First-principles data

Si27C18O45H54 model of porous organosilicate glass (SiCOH) with two methyls for every three silicon atoms, one He atom, at rest in the lowest-energy site of one cell, centered 3.29 Å from the nearest atom of the pristine glass, shortest contact He–O 3.29 Å | r2SCAN+rVV10 (remark: the glass is a bond-switching model) | He Bader charge: 0.00 e | max. glass-atom displacement: 0.05 Å | ΔE_strain of the amorphous host: 0.00 eV